DFT results

[DFT (PBEsol)] cubic IrIn6Si2O8 [Fm-3m], under biaxial strain of -3.6% in the (001) plane: volume = 14 Å³/atom
[DFT (PBEsol)] rhombohedral Li2Ca4ZnCd [R-3m], under biaxial strain of +1.5% in the (0001) plane: volume = 27 Å³/atom